Calculated properties

DFT (PBE) gives cubic Pt7Au (#225) an energy of formation of 0.03 eV/atom.